1. MgSiO<sub>3</sub> [R32]: HSE06 calculated lowest direct band-gap energy E<sub>dir</sub> 7.464 eV, directionally averaged hole effective mass (harmonic mean) 2.541 mₑ [lab value: MgSiO3 (enstatite, Pbca): band gap 8.8 eV (300 K, normal-incidence specular reflectance)]
2. InAl<sub>3</sub>As<sub>2</sub>Sb<sub>2</sub> [R3m]: HSE06 calculated lowest direct band-gap energy E<sub>dir</sub> 1.107 eV
3. SiCN2 [Pmn21], +3% biaxial strain in the (001) plane: optB88-vdW calculated lowest direct band-gap energy E<sub>dir</sub> 1.862 eV
4. GeSi7 [P-4m2], -3% uniaxial strain along [001]: r2SCAN+rVV10 calculated lowest direct band-gap energy E<sub>dir</sub> 0.431 eV
5. Y2ScInN4 [Pmmm], at 5 GPa: HSE06 calculated lowest direct band-gap energy E<sub>dir</sub> 1.770 eV
6. Ca₆SSeTe₄ [C2/m, no. 12]: HSE06 calculated lowest direct band-gap energy E<sub>dir</sub> 2.451 eV
7. Ca<sub>2</sub>CdSbBi [Cmc2<sub>1</sub>]: PBEsol+D3(BJ) calculated lowest direct band-gap energy E<sub>dir</sub> 0.155 eV
8. KBC [P-6m2]: mBEEF calculated lowest direct band-gap energy E<sub>dir</sub> 1.331 eV
9. MgZn<sub>3</sub>S<sub>2</sub>Se<sub>2</sub> [R3m], -1% [0001] uniaxial strain: r2SCAN calculated lowest direct band-gap energy E<sub>dir</sub> 2.113 eV
10. Zn<sub>3</sub>Mg<sub>3</sub>Se<sub>5</sub>Te [P3m1]: evGW@r2SCAN calculated lowest direct band-gap energy E<sub>dir</sub> 2.487 eV
11. Ba<sub>2</sub>MgF<sub>6</sub> [I4/mmm], (001) in-plane biaxial strain of +0.75%: HSE06 calculated lowest direct band-gap energy E<sub>dir</sub> 9.119 eV
12. Mg<sub>3</sub>MoAs<sub>4</sub> [Pmn2<sub>1</sub>]: HSE06 calculated lowest direct band-gap energy E<sub>dir</sub> 1.211 eV
13. Cs2KRbAu4Se4 [Imm2], +2% uniaxial strain along [100]: HSE06 calculated lowest direct band-gap energy E<sub>dir</sub> 2.893 eV
14. GaAl2PAs2 [I-4m2]: DD-r2SCANH calculated lowest direct band-gap energy E<sub>dir</sub> 2.325 eV
15. NaAlSe2O8 [C2/m]: DD-r2SCANH calculated lowest direct band-gap energy E<sub>dir</sub> 7.932 eV
16. BaHgO<sub>2</sub> [P6<sub>3</sub>/mmc]: rVV10 calculated lowest direct band-gap energy E<sub>dir</sub> 2.155 eV